{"compound": "C20H15OPS2", "space_group": "P-1", "method": "r2SCAN+rVV10", "computed smallest direct band-gap energy Eg,dir [eV]": 2.32}
{"compound": "orthorhombic In5Ge", "space_group": "Cmmm", "method": "DFT (r2SCAN)", "Ge 4p electron count per atom (filled states)": 2.5, "Ge 4p-band center vs. EF (occupied states) [eV]": -2.92}